Computed values

According to r²SCAN+rVV10, Sr-Ti co-doped wurtzite GaN with 12.5% Sr and 12.5% Ti on the cation sites (stress-free, single Ga36Sr6Ti6N48 special quasirandom structure, lowest-barrier path found without constraints for polarization reversal in 48 formula units) has a volume per cation site (at the transition state) of 25.06 Å³, a c/a ratio (at the transition state) of 1.590 and a calculated band gap (at the transition state) of 1.44 eV.
According to r²SCAN+rVV10, wurtzite AlN with B on 4.17% of the cation sites (stress-free, one quasi-random Al46B2N48 cell) has a volume per cation site of 20.32 Å³, a c/a ratio of 1.603 and a mean internal parameter u of 0.3814.
At the r²SCAN+rVV10 level, gadolinium- and scandium-doped Pca2_1 Hf0.5Zr0.5O2 with the two dopants on 6.25% and 6.25% of the cation sites respectively and 3.12% of the O sites vacant for charge compensation (unstressed, one Hf14Zr14Gd2Sc2O62 SQS, uniform polarization inversion, SA-type oxygen displacement across the cation planes, Pbcm structure on the path) (remark: the polar phase is strongly distorted; 4f levels left out) shows a volume per cation site (at the transition state) of 33.75 Å³ and a calculated band gap (at the transition state) of 4.02 eV.
According to r²SCAN+rVV10, antipolar orthorhombic Pbca HfO2 with a titanium cation fraction of 6.25% (in-plane cell vectors of the polar phase's (111) plane scaled by +3% biaxial strain, own orientation of lowest energy, one special quasi-random Hf30Ti2O64 cell) has a volume per cation site of 33.82 Å³ and a mean in-plane stress (positive if tensile) of 11.9 GPa.
According to r²SCAN+rVV10, polar orthorhombic (Pca21) ZrO2 with Sn on 25% of the cation sites (stress-free, one quasi-random Zr24Sn8O64 cell, uniform polarization reversal with oxygen crossing the cation planes, through Pbcm) has a volume per cation site (at the transition state) of 32.96 Å³ and a calculated band gap (at the transition state) of 3.65 eV.
At the r²SCAN+rVV10 level, tetragonal (P42/nmc) ZrO2:Gd with Gd at a cation-site fraction of 12.5% and compensating V_O at an O-site fraction of 3.12% (in-plane cell vectors of the polar phase's (111) plane scaled by +2% biaxial strain, own orientation of lowest energy, one special quasi-random Zr28Gd4O62 cell) (remark: the tetragonal cell is distorted, and is tetragonal only on average) shows a volume per cation site of 35.02 Å³ and a mean in-plane stress (positive if tensile) of 5.1 GPa.
According to r²SCAN+rVV10, wz-GaN with a cation-site B concentration of 16.7% ((0001) film, -1% biaxial strain, Ga40B8N48 SQS cell, homogeneous polarization switching via the h-BN-like structure) has a volume per cation site (at the transition state) of 21.85 Å³, a c/a ratio (at the transition state) of 1.797 and a calculated band gap (at the transition state) of 2.48 eV.
At the r²SCAN+rVV10 level, h-BN-like Al0.67Sc0.33N with 8.33% Y substitution on the cation sublattice, layers constrained to be planar (in-plane cell vectors of the wurtzite phase's (0001) plane scaled by +2% biaxial strain, one special quasi-random Al28Sc16Y4N48 cell) shows a volume per cation site of 22.34 Å³, a c/a ratio of 1.321 and a mean in-plane stress (positive if tensile) of -11.6 GPa.
According to r²SCAN+rVV10, antipolar orthorhombic Pbca Hf0.5Zr0.5O2 with cation fractions of 9.38% aluminum and 9.38% phosphorus (unstressed, disorder represented by a single Hf13Zr13Al3P3O64 quasirandom cell) has a volume per cation site of 32.95 Å³.
According to r²SCAN+rVV10, wurtzite Al0.75Sc0.25N with In on 8.33% of the cation sites (stress-free, one quasi-random Al32Sc12In4N48 cell, uniform polarization reversal through the layered hexagonal structure) has a volume per cation site (at the transition state) of 22.11 Å³, a c/a ratio (at the transition state) of 1.278 and a calculated band gap (at the transition state) of 2.38 eV.
At the r²SCAN+rVV10 level, wz-GaN with a cation-site In concentration of 16.7% ((0001) thin film under -3% biaxial strain, one quasirandom Ga40In8N48 supercell) shows a volume per cation site of 22.82 Å³, a c/a ratio of 1.704, a mean internal parameter u of 0.3685 and a mean in-plane stress (positive if tensile) of -13.6 GPa.
At the r²SCAN+rVV10 level, HfO2 (polar orthorhombic, No. 29) doped with Nb on 6.25% of cation sites and N on 3.12% of anion sites (unstressed, one Hf30Nb2O62N2 SQS, uniform polarization inversion, SA-type oxygen displacement across the cation planes, Pbcm structure on the path) shows a volume per cation site (at the transition state) of 32.32 Å³ and a calculated band gap (at the transition state) of 3.62 eV.
According to r²SCAN+rVV10, the polar Pca2₁ phase of ZrO2 with 6.25 cat.% Y and 6.25 cat.% Nb (unstressed, disorder represented by a single Zr28Y2Nb2O64 quasirandom cell) has a volume per cation site of 34.04 Å³ and a mean polar displacement of the anions from their fluorite sites of 0.285 Å.
At the r²SCAN+rVV10 level, antipolar Pbca Hf0.5Zr0.5O2 co-doped with 12.5% Y and 6.25% Ce on the cation sublattice and charge-compensated by 3.12% vacancies on the O sublattice (unstressed, disorder represented by a single Hf13Zr13Y4Ce2O62 quasirandom cell) shows a volume per cation site of 34.55 Å³.
According to r²SCAN+rVV10, Ca-Zr co-doped wurtzite GaN with 8.33% Ca and 8.33% Zr on the cation sites ((0001) thin film under 0% biaxial strain, one quasirandom Ga40Ca4Zr4N48 supercell) has a volume per cation site of 24.14 Å³, a c/a ratio of 1.601, a mean internal parameter u of 0.3819 and a mean in-plane stress (positive if tensile) of 0.0 GPa.
According to r²SCAN+rVV10, the polar o-phase of ZrO2 (Pca2_1) with Ge substituting 3.12% of the cations and 3.12% of the O sites left vacant without charge compensation (fully relaxed, one Zr31GeO62 SQS, uniform switching through the tetragonal P4_2/nmc structure) has a volume per cation site (at the transition state) of 34.08 Å³ and a calculated band gap (at the transition state) of 1.83 eV.